Simulation summary

Formula, Space group, Case, Method, Remark, "Electron mobility μ⊥ (perpendicular to the strained plane, T = 300 K) [cm² V⁻¹ s⁻¹]"
GaBP2, #156, (10-10)-plane biaxial strain: +2.4%, PBEsol on HSE06 bands with spin–orbit coupling, doubtful, 342.2